Simulation summary

- C in Fd$\bar{3}$m, nearest-neighbor V$_{C}$–B$_{C}$ pair, most favourable atomic arrangement for each defect charge: HSE06 transition level above valence band (0/-1) 1.84 eV, pressure coefficient of the transition level's height above the valence band (0/-1) -2 meV/GPa, pressure coefficient of the transition level's depth below the conduction band (0/-1) 7 meV/GPa
- Ir in Fm$\bar{3}$m, Al_Ir-N_i pair, supercell of 108 sites, pair distance 3.24 Å, 2 shared host neighbours, N with 4 neighbouring Ir: r²SCAN change in the relaxation volume on pairing 0.1 Å³, largest displacement of a host atom 0.25 Å, Bader charge of Al 2.22 e, shortest Al-Ir distance 2.69 Å, displacement of Al off the lattice site 0.03 Å, Bader charge of N -0.86 e
- gaseous TiCpCl3⁻, doublet, anion of: trichloro(cyclopentadienyl)titanium: ωB97X-D3(BJ) largest Cl-Ti-Cp angle 124 degrees
- polar orthorhombic (Pca21) ZrO2, (111) film at -2% biaxial strain, uniform polarization reversal through the tetragonal structure: r²SCAN (remark: not checked against measurements) switching barrier 31.0 meV per formula unit, spontaneous polarization (half the charge switched along c) 56.1 μC/cm²
- hydroxylated MgO(111), with 13.1 bridging OH per nm², surface O atom (bonded to 3 Mg, and to Mg of the adsorbate; level with the adsorbate-free surface's top heavy atom) beside the adsorbed product of the step O-Mg(C5H5)* + H2O → O-Mg(OH)* + CpH (earlier: MgCp2 binds at O-H and loses Cp as CpH), coverage 1.09 per nm²: r2SCAN on r2SCAN+rVV10 geometries (remark: the product may have lower forms) Bader charge of O (ground state) -1.62 e, Bader charge of O (with the core hole, counting its charge) -0.89 e
- amorphous InGaZnO4 of low density (5.24 g/cm³), O atom (bonded to 3 In; to 4 In without the defect; 2.33 Å from the defect) at an O vacancy (charge 0; the missing O was bonded to 2 In and 1 Zn; nearest metals In at 1.8 Å, Zn at 2.1 Å, In at 2.5 Å, Ga at 3.1 Å and Ga at 3.6 Å): r²SCAN (remark: such values missed their lab check; a learned potential made the glass) quadrupole coupling C_Q of ¹⁷O 4.68 MHz, field-gradient asymmetry η 0.26
- monoclinic HfO$_{2}$, Os$_{Hf}$ center, total magnetic moment 1 μB for q = +3 and 2 μB for q = +2: r²SCAN (remark: the host itself traps this carrier about as well; this method missed its lab check) transition level above valence band (+3/+2) 0.01 eV, transition level below conduction band (+3/+2) 4.57 eV
- monoclinic Hf$_{0.5}$Zr$_{0.5}$O$_{2}$ (P21/c) with uncompensated O vacancies on 3.12% of O sites, +2% biaxial strain relative to the polar phase's (001) plane, lowest-energy orientation for this phase, one Hf$_{16}$Zr$_{16}$O$_{62}$ SQS cell: r2SCAN+rVV10 effective coordination number of Hf 6.7, mean bond length of Hf 2.126 Å, effective coordination number of Zr 6.3, mean bond length of Zr 2.136 Å, effective coordination number of O 3.4, mean bond length of O 2.133 Å
- HfZrO$_{4}$ (hafnium zirconium oxide) in Pc, C$_{O}$ center, polar orthorhombic phase, Hf and Zr in alternate (001) planes, charge +2, on the O site with 2 Hf at 2.12 to 2.24 Å and 2 Zr at 2.15 to 2.26 Å, atom: C with 2 O at 1.48 to 1.50 Å, 1 Hf at 2.18 Å and 2 Zr at 2.22 to 2.81 Å, part of the defect: HSE06 ΔSCF on r2SCAN geometries (remark: such values missed their lab check) core-level C 1s binding-energy shift (relative to C on O's site at charge -2) 5.35 eV
- α-quartz SiO$_{2}$, Ge$_{Si}$ center, charge 0, atom: O with 1 Si at 1.62 Å and 1 Ge at 1.73 Å, 1.7 Å from the defect: r2SCAN ΔSCF (remark: such values missed their lab check) core-level O 1s binding-energy shift (relative to the perfect crystal) -0.17 eV, initial-state part of the O 1s shift (relative to the perfect crystal) 0.21 eV, final-state (screening) part of the O 1s shift (relative to the perfect crystal) -0.38 eV
- Si dangling bond with two Ge back bonds and one Si back bond near the interface between a HfO$_{2}$/SiO$_{2}$ stack and Si$_{0.75}$Ge$_{0.25}$(001) strained to the Si lattice constant, 0.6 Å into the Si0.75Ge0.25 from interface 4, the lower (001) face of Si0.75Ge0.25 against SiO2, total charge 0, reaction: Si-H + NH3 → Si-NH2 + H2: r2SCAN+rVV10 (remark: one path at one site in one model; the bonds that change differ from those named; an end point may not be fully relaxed; not checked against measurements) energy of the initial state relative to the neutral passivated site alone and NH3 in the gas 0.27 eV
- B2 MgAg in Pm$\bar{3}$m: r²SCAN (remark: not checked against measurements) electron-phonon coupling constant λ 0.234, transport electron-phonon coupling constant λ_tr 0.246, logarithmic average phonon energy ω_log 12.7 meV
- ClF$_{3}$ on clean TiN(100), coverage 0.86 per nm², reacted: split into Cl (on Ti) and 3 × F (on Ti), 3 Cl-F bonds opened: r2SCAN+rVV10 shortest bond from adsorbate Cl to surface Ti 2.29 Å, shortest bond from adsorbate F to surface Ti 1.79 Å
- a-Ga-Zn-O (cation ratio Ga:Zn = 5:1), Ga atom (bonded to 5 O; 2.59 Å from the defect) at an O vacancy holding two H (charge +2; as one H on metal and a hydroxyl; the missing O was bonded to 2 Ga and 2 Zn; nearest metals Ga at 1.8 Å, Zn at 2.2 Å, Ga at 2.3 Å, Zn at 2.5 Å and Ga at 3.2 Å): HSE06 on r2SCAN geometries (remark: such values missed their lab check; a learned potential made the glass) quadrupole coupling C_Q of ⁷¹Ga 8.7 MHz
- chlorine adatom layer on the silicon-terminated (112) surface of the tetragonal polymorph of WSi$_{2}$, in-plane cell area 1.24 nm²: rev-vdW-DF2 (remark: not checked against measurements; the surface itself rearranges; may be far too high, as forms that rebuild the surface were set aside) mean formation energy per adsorbate (12.9 per nm², against Cl2(g)) -1.49 eV, mean formation energy per adsorbate (14.5 per nm², against Cl2(g)) -0.85 eV
- 4H-SiC in P6$_{3}$mc, B$_{Si}$ center, 4H polytype, charge 0, spin 1/2, on the hexagonal site of Si, about Cs symmetry, nucleus: C with 3 Si at 1.86 Å, with the most spin: r2SCAN on HSE06 geometries (remark: in a test radical the isotropic part was over 25% off the all-electron value) isotropic ¹³C hyperfine coupling a 120 MHz, axial ¹³C hyperfine coupling b (A∥ = a + 2b) 51.6 MHz
- B2 RuAl, Ag$_{Al}$ center: r²SCAN (remark: not checked against measurements) relaxation volume 4.3 Å³, slope of the formation energy with tensile biaxial strain in the (001) plane -64 meV/%, slope of the formation energy with tensile strain under uniaxial stress along [100] -22 meV/%
- SrTiO$_{3}$ (perovskite, 4 f.u.) with Sc-for-Ti substitution (×1) and interstitial H (×1), most favorable arrangement found, cell and ions relaxed, space group P1, referred to pseudo-cubic axes a ≤ b ≤ c: LDA (remark: the same calculation in r2SCAN+rVV10 missed its lab check; the cell is polar, so this may be a frozen ferroelectric's response; omits the quantum motion that keeps real SrTiO3 non-polar) soft-mode frequency along a 110 cm-1, soft-mode frequency along b 96 cm-1, soft-mode frequency along c 243 cm-1, soft-mode share of the ionic permittivity along a 0.13, soft-mode share of the ionic permittivity along b 0.54, soft-mode share of the ionic permittivity along c 0.73
- (2×1)-reconstructed Ge(100) surface with each dimer atom capped by a single H, etch step (*Ge)2(*GeH)GeH + F(g) → (*Ge)2(*GeH)Ge• + HF(g) (F• taking H), simulation cell of 1.28 nm²: RPBE//r2SCAN+rVV10 (remark: r2SCAN+rVV10 missed its lab check on barriers; a lower path may exist; no saddle was found; semilocal DFT tends to lower or remove radicals' barriers) overall barrier (largest rise from any state to a later one, desorption included) 0.00 eV
- P42/nmc-phase HfO$_{2}$ with 6.25% La and 6.25% Gd cation substitution, compensated by vacancies on 3.12% of the O sites, fully relaxed Hf$_{28}$La$_{2}$Gd$_{2}$O$_{62}$ supercell, one special quasi-random structure: LDA (remark: not checked against measurements; the tetragonal cell is distorted, and is tetragonal only on average) mean optical permittivity 5.10
- hcp Ru(10-10) with a flat, clean surface, cut with its top layer 0.78 Å above the next, primitive surface cell: r2SCAN + Boltzmann transport (remark: this method missed its lab check) diffuseness 1 - p of electron scattering (share of drift momentum lost, 0 if specular) 0.440, added resistivity times thickness per surface of a thick film (averaged over current directions) 2.98 μΩ cm nm, added resistivity times thickness per surface of a thick film (current along [1-210]) 3.23 μΩ cm nm, added resistivity times thickness per surface of a thick film (current along [0001]) 2.73 μΩ cm nm, diffuseness 1 - p of electron scattering (share of drift momentum lost, 0 if specular) (before relaxation) 0.380, added resistivity times thickness per surface of a thick film (if it were fully diffuse) 6.76 μΩ cm nm
- clean Cu(111), reaction [C5H4N]* + Ru(dmbd)(CO)3 → [C5H4N]Ru(dmbd)(CO)2* + CO (Ru(dmbd)(CO)3 = tricarbonyl(2,3-dimethylbutadiene)ruthenium) at a full inhibitor layer of pyridine (bound by pyridine → C5H4N* + ½ H2; 4.7 per nm²), less one molecule per cell,, A = 1.48 nm² per cell: r2SCAN+rVV10 (remark: not checked against measurements; from a constrained structure, not a true saddle) transition-state energy (relative to the separated reactants) 3.03 eV, activation barrier (from the adsorbed state) 3.95 eV
- pair of neutral Se atoms in vacuum, minimum-energy electronic state among those found: scalar-relativistic r2SCAN highest occupied orbital energy (0.6 Å apart) -3.51 eV, highest occupied orbital energy (0.7 Å apart) -3.06 eV, highest occupied orbital energy (0.8 Å apart) -3.08 eV, highest occupied orbital energy (0.9 Å apart) -3.16 eV, highest occupied orbital energy (1 Å apart) -3.27 eV, highest occupied orbital energy (1.1 Å apart) -3.41 eV
- single Cl atom inserted into amorphous Ta$_{2}$N, in one cell, at the highest saddle of the easiest endless path, with nearby atoms Ta 2.37, Ta 2.37, Ta 2.37, Ta 2.38, Ta 2.63, Ta 2.78 Å away, without zero-point energy: RPBE on rescaled r2SCAN geometries (remark: not checked against measurements; a cell of the glass isn't fully settled; for H in metallic glasses such barriers are mostly above the measured ones; a learned potential made the glass) activation energy of permeation (per atom, from Cl2 gas) 3.11 eV, activation energy of diffusion 3.43 eV
- Si(001)-(2×1) with no spectator adsorbates around the reaction site, reaction SiHCl2* → SiCl2* + H* (decomposition of an adsorbed fragment; the group's H moves to a surface Si atom that is three or more bonds from its site, and its Si atom bonds to a surface Si atom that is two bonds from its site) at the two atoms of one dimer (Si-SiHCl2 and Si-H), A = 2.36 nm² per surface cell: r2SCAN+rVV10 zero-point correction to the activation barrier (from the start of the path) -0.04 eV, zero-point correction to the reaction energy 0.00 eV
- clean Rh(111), O atom (in C5O5W; bonded to C, and to Rh of the surface) of the adsorbed product of the step W(CO)5* → W(CO)4* + CO* (earlier: W(CO)6 dissociates at its bond to CO), areal coverage of 1.01 per square nanometer: r2SCAN on r2SCAN+rVV10 geometries (remark: the product may have lower forms) Bader charge of O (ground state) -1.15 e, Bader charge of O (with the core hole, counting its charge) -0.75 e, adsorbate's gain of Bader electrons with the core hole (which overstates the charge transfer) 0.81
- α-quartz GeO$_{2}$, nearest-neighbor V$_{O}$–V$_{O}$ pair, charge +1, spin 1/2, about C1 symmetry, nucleus: O with 2 Ge at 1.73 to 1.77 Å, 3.55 Å from the atom with the most spin: HSE06 (remark: this charge is never the stable one) net p spin on the atom (in its PAW sphere) 0.016 electrons
- zinc blende Al0.75Sc0.25N with Y on 8.33% of the cation sites, stress-free, one quasi-random Al32Sc12Y4N48 cell: HSE06 on r2SCAN+rVV10 geometries (remark: this method missed its lab check) calculated band gap (counting any defect levels) 3.82 eV
- reaction Sc(Me-amd)* → Sc(CH3NC(CH3)NCH2)* + H* on Al/Sc-terminated Al3Sc(111), Me-amd: N,N'-dimethylacetamidinate: harmonic transition-state theory on optB88-vdW//rev-vdW-DF2 (remark: the same calculation in rev-vdW-DF2 missed its lab check on barriers) log10 of the forward rate constant in s⁻¹ (200 °C) 3.1, log10 of the forward rate constant in s⁻¹ (300 °C) 4.7, log10 of the forward rate constant in s⁻¹ (400 °C) 5.8, log10 of the backward rate constant in s⁻¹ (300 °C, per site at unit coverages) 5.4
- the gas-phase dissociative electron attachment e⁻ + SiHFCl → SiHCl + F⁻: ωB97M-V//ωB97X-D3(BJ) (remark: not checked against measurements) thermochemical threshold energy at 0 K 1.64 eV
- Ga dangling bond back-bonded to three N atoms near the interface of SiO$_{2}$ on the polar faces of Al$_{0.25}$Ga$_{0.75}$N, 0.5 Å into the Al0.25Ga0.75N from interface 1, the metal face, (0001), of Al0.25Ga0.75N against SiO2, Fermi level at the VBM of Al0.25Ga0.75N, against H2 molecules: r²SCAN (remark: one site in one model; not checked against measurements) formation energy from the H-passivated site (charge +1) -1.43 eV, formation energy from the H-passivated site (charge 0) 1.02 eV, formation energy from the H-passivated site (charge -1) 4.07 eV
- the reaction SiHI* → SiI* + H* on Ni-terminated δ-Ni2Si(100) (axes b < a < c): optB88-vdW//rev-vdW-DF2 (remark: the same calculation in rev-vdW-DF2 missed its lab check) activation barrier from the adsorbed reactant 0.23 eV